{"compound": "monoclinic HfO2", "space_group": "P21/c", "system": "Ba on Hf's site next to Ti on Hf's site, in its lowest form at each charge", "method": "HSE06", "remark": "not checked against measurements", "relaxation volume (charge -3, Fermi level at the valence band top) [Å³]": 20.8, "relaxation volume (charge -3, Fermi level at the conduction band bottom) [Å³]": 20.7}